DFT results

At the hybrid DFT (HSE06) level, an O vacancy near the interface of HfO2/SiO2 on Si(001) (0.7 Å into the amorphous SiO2 from interface 1, the upper (001) face of Si against SiO2, total charge 0, reaction: Si-Si + HF → Si-F + H-Si) (remark: one path at one site in one model; an end point may not be fully relaxed; not checked against measurements) shows a reverse energy barrier of 2.83 eV.

According to rev-vdW-DF2//r²SCAN+rVV10, the reaction ZnCl* + F* + SiCl4(g) → ZnCl2* + SiFCl3(g) at a top Zn atom (originally bonded to 4 F and 1 O) on fluorinated wurtzite ZnO(10-10), with 11.9 F per nm² (1.34 nm² cell) (remark: not checked against measurements; a state may be metastable; the surface is metastable, as it has a lower form) has a ΔE of ligand uptake of -0.91 eV.

According to scalar-relativistic r²SCAN, the He–As pair (neutral atoms, isolated) (for the lowest-energy unrestricted determinant found) has an expectation value of the total spin-squared operator S² at r = 2.2 Å of 3.75, an expectation value of the total spin-squared operator S² at r = 2.4 Å of 3.75, an expectation value of the total spin-squared operator S² at r = 2.6 Å of 3.75, an expectation value of the total spin-squared operator S² at r = 2.8 Å of 3.75 and an expectation value of the total spin-squared operator S² at r = 3 Å of 3.75.

According to r²SCAN ΔSCF on r²SCAN+rVV10 geometries, an N atom (bonded to 2 C and Ta; N-C 1.40 to 1.46 Å, N-Ta 2.07 Å; one of 3 alike) of intact adsorbed Ta(NMe2)5 on 0.25 ML O(fcc)/Ir(111)-(2×2) (adsorbed at an areal density of 0.98/nm²) (remark: not checked against measurements; at best metastable, as a reacted form is lower) has a core-level N 1s binding-energy shift (relative to N bonded to 2 C and Ta in gaseous Ta(NMe2)5, 1.44, 1.45 and 2.03 Å from its heavy neighbours, after adding the adsorbate-free surface's work function) of 0.68 eV, an initial-state part of the N 1s shift (relative to N bonded to 2 C and Ta in gaseous Ta(NMe2)5, 1.44, 1.45 and 2.03 Å from its heavy neighbours, after adding the adsorbate-free surface's work function) of 2.61 eV and a final-state (screening) part of the N 1s shift (relative to N bonded to 2 C and Ta in gaseous Ta(NMe2)5, 1.44, 1.45 and 2.03 Å from its heavy neighbours, after adding the adsorbate-free surface's work function) of -1.93 eV.

According to rev-vdW-DF2, CHC* + O* → C2* + OH* on Mo(111) has a C-H separation at the saddle point for the dissociating bond of 1.42 angstrom, a d(H–O) at the transition state for the incipient bond of 1.35 angstrom, a ν_imag of the transition state (magnitude, slab frozen) of 1456 cm-1, a net QTAIM charge on the adsorbate in the transition state of -2.44 e and a zero-point vibrational energy correction to the forward reaction barrier of -0.09 eV.

At the optB86b-vdW on r²SCAN geometries level, a Li-on-Al substitution in CuAl2 (No. 140) (element-rich limits at μ_i = μ_i(pure element) or where a vacancy formation energy reaches zero, other compounds neglected) (remark: not checked against measurements) shows an E_sol(Li), Cu-rich, μ_Li = E_bulk(Li) of -0.15 eV and an E_sol(Li), Al-rich, μ_Li = E_bulk(Li) of 0.09 eV.

According to r²SCAN + defect scattering theory, O substituting for Re in an off-center position in Re2Al (No. 139) (remark: not checked against measurements) has a Δρ_0,avg/c in the dilute limit of 33.3 μΩ cm per at.%, a Δρ_0,a/c in the dilute limit of 27.0 μΩ cm per at.% and a c-axis residual resistivity per atomic percent in the dilute limit of 45.8 μΩ cm per at.%.

At the transition-state theory with Eckart tunneling on PW6B95-D3(BJ)//ωB97X-D3(BJ) level, the gas-phase proton-transfer reaction MoCl5 + N2H4 → Mo(NH2NH)Cl4 + HCl (remark: the same calculation in ωB97M-V missed its lab check on rates; overstated, as the saddle lies below the reactants) shows a log10 k at 100 °C (high-pressure limit, k in cm³ molecule⁻¹ s⁻¹) of -11.7, a log10 k at 200 °C (high-pressure limit, k in cm³ molecule⁻¹ s⁻¹) of -12.4, a log10 k at 300 °C (high-pressure limit, k in cm³ molecule⁻¹ s⁻¹) of -12.8 and a log10 k at 400 °C (high-pressure limit, k in cm³ molecule⁻¹ s⁻¹) of -13.0.

At the transition-state theory on r²SCAN+rVV10 level, MoCl5 adsorbed on a full inhibitor layer of hexanethiol (bound by HexSH + OH* → C6H13S* + H2O; 4.5 per nm²) on amorphous Al2O3 with 7.2 OH/nm² (at a gas pressure of 10 Pa, in a 1.11 nm² simulation cell) (remark: not checked against measurements; one patch of a glass that a learned potential made; the adsorbed precursor has a lower state, perhaps behind a barrier; the slab has a lower form; with estimated vibrations) shows a log10 θ_mol,eq (fractional, non-reactive) at 400 °C of -9.5.

At the PBE0-D3(BJ)/SMD//B3LYP-D4 level, the aqueous cleavage of the Si-Si bond of SiH(OH)-SiH2 in the ring SiH(OH)(SiH2)3 (a cluster model of amorphous silicon) by F⁻ (3 additional explicit water molecules, 1 M etchant, associative mechanism) (remark: this method missed its lab check) shows a maximum Gibbs energy rise from the reactants or any minimum to a later transition state at 25 °C of 41.8 kJ mol⁻¹ and a log10 of the Eyring rate constant per bond (s⁻¹) at 25 °C and 1 M etchant of 5.5.

According to r²SCAN-D4//ωB97X-D3(BJ), the gas-phase reaction e + SnClBr → SnBr + Cl⁺ + 2e (remark: not checked against measurements) has a reaction threshold energy from thermochemistry at 0 K of 16.96 eV.

At the HSE06+rVV10 on r²SCAN+rVV10 geometries level, one Bi atom on a free-standing trigonal-prismatic (1H) WS2 monolayer missing one S atom from its upper face (remark: the same calculation in r2SCAN+rVV10 missed its lab check) shows an adsorption energy at the most stable site, relative to the isolated atom (positive = bound) of 3.12 eV, an energy at the penetration transition state, referenced to the free atom of 6.21 eV, an energy of the lowest-energy site referenced to the adatom on the pristine sheet of -2.80 eV and a transition-state energy of through-layer migration, adatom on the pristine layer as reference of 6.53 eV.

According to DFT (r2SCAN), the Nb adatom on Al/Nb-terminated D022 Al3Nb(112) (unreconstructed surface) (remark: this method missed its lab check on pure metals' adatoms; its lowest form is Nb on Al's site plus Al adatom; a lower path may exist; uses lower magnetic states in which it wasn't relaxed) has a TS energy across [11-1] relative to the unreconstructed defect of 0.62 eV.

According to PBE0-D3(BJ)//ωB97X-D3(BJ), the gas-phase dissociative ionization e⁻ + WF6(SMe2) → WF6⁺ + Me2S + 2 e⁻ (remark: not checked against measurements) has a reaction threshold energy from thermochemistry at 0 K of 13.87 eV.

At the LAK + Boltzmann transport with a constant mean free path level, RhHg2 (P4/mmm) (r2SCAN structure) (remark: not checked against measurements) shows a transverse orbital magnetoresistance ratio averaged over three axes for field times mean free path of 100 T nm of 0.80 %, a transverse orbital magnetoresistance ratio averaged over three axes for field times mean free path of 1000 T nm of 22 %, an ordinary (orbital) longitudinal magnetoresistance averaged over three axes at a field–mean-free-path product of 100 T nm of 0.22 % and an ordinary (orbital) longitudinal magnetoresistance averaged over three axes at a field–mean-free-path product of 1000 T nm of 7.2 %.

At the binary-encounter-Bethe (BEB) theory on Hartree-Fock orbitals with an ωB97M-V threshold level, gaseous W(CO)4(PF3) (name: tetracarbonyl(trifluorophosphine)tungsten) (remark: not checked against measurements; its ionization threshold is unsure; Hartree-Fock's electronic state may differ from DFT's) shows a total electron-impact ionization cross section at 70 eV of 19.5 Å², a total electron-impact ionization cross section at 100 eV of 20.1 Å², a total electron-impact ionization cross section at 200 eV of 17.3 Å², a total electron-impact ionization cross section at 500 eV of 10.9 Å² and a total electron-impact ionization cross section at 1000 eV of 6.84 Å².